Hf4FeZn3 [P4/mmm], spins ferromagnetic; LDA; average DOS within approximately ±0.4 eV of the Fermi level 0.569 states/eV per atom; spin polarization P close to the Fermi level 9.93 %; highest spin magnetic moment among all atomic sites 0.715 μ_B
tetragonal Ir<sub>2</sub>Co<sub>4</sub>PtGeSi<sub>4</sub> [I4mm]; MS1; average DOS within approximately ±0.4 eV of the Fermi level 0.307 states/eV per atom; spin polarization P close to the Fermi level -1.84 %; highest spin magnetic moment among all atomic sites 0.894 μ_B
hexagonal Mg<sub>2</sub>Ga [P-62c]; r2SCAN+rVV10; average DOS within approximately ±0.4 eV of the Fermi level 0.313 states/eV per atom
tetragonal Cu<sub>2</sub>BaNb<sub>2</sub>O<sub>7</sub> [I4/mmm]; TASK; average DOS within approximately ±0.4 eV of the Fermi level 0.585 states/eV per atom
monoclinic CoPt<sub>3</sub> [C2/m], up-up-down-down antiferromagnetic order; AM05; average DOS within approximately ±0.4 eV of the Fermi level 1.500 states/eV per atom; highest spin magnetic moment among all atomic sites 1.760 μ_B; total energy relative to the calculation initialised with parallel magnetic moments 210.7 meV per Co atom [measured: CoPt3 (Cu3Au type, Pm-3m): ordered moment 1.64 μB (for Co, atomically ordered)]
monoclinic ordered Sr<sub>0.5</sub>Ca<sub>0.5</sub>Si<sub>0.75</sub>Ge<sub>0.25</sub>N [Pm]; rev-vdW-DF2; average DOS within approximately ±0.4 eV of the Fermi level 0.194 states/eV per atom
MnAu5 [Pmmn]; LDA; average DOS within approximately ±0.4 eV of the Fermi level 0.390 states/eV per atom; spin polarization P close to the Fermi level -31.22 %; highest spin magnetic moment among all atomic sites 3.814 μ_B
monoclinic La<sub>6</sub>Bi<sub>3</sub>PTe<sub>2</sub> [C2/m]; AM05; average DOS within approximately ±0.4 eV of the Fermi level 0.398 states/eV per atom
rhombohedral Ba<sub>2</sub>CoB<sub>2</sub>O<sub>6</sub> [R-3m], +1.2% equibiaxial strain in (0001); mBEEF (remark: doubtful: the average over energy may be far from the value at the Fermi level itself, and can even change the other way); average DOS within approximately ±0.4 eV of the Fermi level 0.255 states/eV per atom
monoclinic NbW<sub>3</sub>Ni<sub>4</sub>Ge<sub>4</sub> [Pm], +0.75% equibiaxial strain in (001); r²SCAN; average DOS within approximately ±0.4 eV of the Fermi level 0.434 states/eV per atom; energy relative to the unstrained structure 1.642 meV atom⁻¹; mean in-plane stress σ<sub>∥</sub> (positive = tensile) 2.532 GPa
monoclinic Zr<sub>4</sub>Ta<sub>2</sub>SiC<sub>4</sub> [C2/m], at a pressure of 4 GPa; HSE06; average DOS within approximately ±0.4 eV of the Fermi level 0.269 states/eV per atom
trigonal Nb<sub>3</sub>Si<sub>5</sub>C<sub>8</sub> [P3m1], ε = +2.4% along [1-100], all other strain components zero; WC; average DOS within approximately ±0.4 eV of the Fermi level 0.347 states/eV per atom
RuIrO4 [Pmn21], +2.4% biaxial strain in the (001) plane; r²SCAN (remark: doubtful: the average over energy may be far from the value at the Fermi level itself, and can even change the other way); average DOS within approximately ±0.4 eV of the Fermi level 0.474 states/eV per atom
trigonal TiNb<sub>3</sub>S<sub>8</sub> [P-3m1], -2% equibiaxial strain in (0001); SOGGA11; average DOS within approximately ±0.4 eV of the Fermi level 0.457 states/eV per atom
orthorhombic MnFe<sub>5</sub>Ni<sub>6</sub> [Cmmm]; PBEsol; average DOS within approximately ±0.4 eV of the Fermi level 1.001 states/eV per atom; spin polarization P close to the Fermi level -0.15 %; Voigt–Reuss–Hill shear modulus 99.42 GPa; aggregate Young's modulus Y (VRH) 254.4 GPa; highest spin magnetic moment among all atomic sites 2.745 μ_B; polycrystalline Poisson's ratio ν (Hill average) 0.280
rhombohedral Fe<sub>7</sub>Cr<sub>6</sub> [R-3m], at the lattice parameters of Fe<sub>7</sub>Mo<sub>6</sub>; r²SCAN (remark: doubtful); average DOS within approximately ±0.4 eV of the Fermi level 0.942 states/eV per atom; spin polarization P close to the Fermi level 0.38 %; highest spin magnetic moment among all atomic sites 2.756 μ_B